Computed values

1. CrAgSrTe3 (001) surface in P21/m, no. 11, film 9.4 angstroms in thickness: BEEF-vdW net magnetization 0.51 Bohr magnetons per atom